DFT results

1. monoclinic zirconium dioxide, point defect Nb_{Zr}, charge 0, spin 1/2, about C1 symmetry, nucleus: Nb with 7 O at 2.00 to 2.27 Å, part of the defect and with the most spin: PBEsol on HSE06 geometries (remark: transition-metal guests' couplings missed their lab check; much of the isotropic part may be the PAW potential's error; the PAW potential put a test molecule's isotropic part far off; the orbital term is left out, and may be large) isotropic ⁹³Nb hyperfine coupling a -126 MHz